DFT results

At the r2SCAN+rVV10 level, Sr₃Sn₃Bi (No. 63) shows a ΔHf of -0.73 eV per atom.